- TaVCN (P-3m1, trigonal): HSE06 DOS near EF (about ±0.2 eV) 0.436 states/eV per atom, GH 217.3 GPa, Young's modulus (Voigt–Reuss–Hill average) 532.7 GPa, elastic modulus C11 561.0 GPa, elastic modulus C12 110.4 GPa, elastic modulus C13 229.9 GPa
- Sc2MnCo2Sn (P-3m1, trigonal): LDA DOS near EF (about ±0.2 eV) 1.106 states/eV per atom, spin polarization near the Fermi level -31.15 %, maximum site-projected spin moment 2.738 Bohr magnetons
- Pb2HgSeTe2 (Imm2, orthorhombic): r2SCAN DOS near EF (about ±0.2 eV) 0.295 states/eV per atom
- VCu2 (Immm, orthorhombic): LDA DOS near EF (about ±0.2 eV) 0.679 states/eV per atom, mean carrier speed at the Fermi energy 2.586 10⁵ m/s